First-principles data

Compound & Case & Theory & Remark & Thermochemical threshold energy at 0 K [eV] \\
\hline
the gas-phase ion-pair formation e⁻ + TeF5 → TeF4⁺ + F⁻ + e⁻ & - & PBE0-D3(BJ)//ωB97X-D3(BJ) & not checked against measurements & 10.54 \\
AlF(NH2)⁺ + NH2 + 2e⁻ channel in electron ionization of gas-phase AlF(NH2)2 & - & CCSD(T)//ωB97X-D3(BJ) & not checked against measurements & 12.20 \\
gas-phase dissociative ionization e⁻ + TaCl4(dmp) → TaCl4 + dmp⁺ (rearranged) + 2 e⁻ & dmp: 3-dimethylaminopropyl & PBE0-D3(BJ)//ωB97X-D3(BJ) & not checked against measurements & 8.16 \\
gas-phase dissociative electron attachment e⁻ + MoO2Me → MoO2 + CH3⁻ & - & B2GP-PLYP-D3(BJ)//ωB97X-D3(BJ) & not checked against measurements & 3.07 \\
gas-phase dissociative ionization e⁻ + Ru(allyl)Br(CO)2 → Ru(allyl)Br(CO) + CO⁺ + 2 e⁻ & - & PBE0-D3(BJ)//ωB97X-D3(BJ) & not checked against measurements & 15.29 \\
electron-induced cleavage of a free PO(OH)2 molecule into neutral PO(OH), the OH⁺ fragment ion and 2 outgoing electrons & - & r²SCAN-D4//ωB97X-D3(BJ) & not checked against measurements & 15.59 \\
Cl-atom loss on electron ionization of gaseous CuCl2 (products: CuCl⁺ + Cl + 2 e⁻) & - & CCSD(T)//ωB97X-D3(BJ) & not checked against measurements & 12.61 \\
the gas-phase dissociative ionization e⁻ + Nb(NtBu)F → NbF + NtBu⁺ (rearranged) + 2 e⁻ & - & r²SCAN-D4//ωB97X-D3(BJ) & not checked against measurements & 11.14 \\
GeFI⁻ formation by electron attachment to gas-phase GeFI2 with loss of a neutral iodine atom & - & B2GP-PLYP-D3(BJ)//ωB97X-D3(BJ) & not checked against measurements & -0.48 \\
electron-attachment-induced cleavage of vapor-phase SBr2 into neutral SBr and the atomic bromine anion & - & PBE0-D3(BJ)//ωB97X-D3(BJ) & not checked against measurements & -1.16 \\
gas-phase dissociative electron attachment e⁻ + ZnMeI → ZnI + CH3⁻ & - & r²SCAN-D4//ωB97X-D3(BJ) & not checked against measurements & 2.99 \\
F-atom loss on electron ionization of gaseous CFBr2 (products: CBr2⁺ + F + 2 e⁻) & - & B2GP-PLYP-D3(BJ)//ωB97X-D3(BJ) & not checked against measurements & 12.88 \\